DFT results

We ran DFT-HSE06 on Bi$_4$S$_4$SeTe [No. 8] (remark: doubtful: it includes the strain energy of another functional's geometry) and found that its excess enthalpy over a mechanical mixture of C2/m Bi$_4$Se$_5$Te and C2/m Bi$_4$S$_5$Te is 2.607 meV per atom.

When Bi4Se2S3Te [Cm] is calculated with DFT-HSE06 (remark: doubtful: it includes the strain energy of another functional's geometry), the excess enthalpy over a mechanical mixture of C2/m Bi$_4$Se$_5$Te and C2/m Bi$_4$S$_5$Te is 2.409 meV per atom.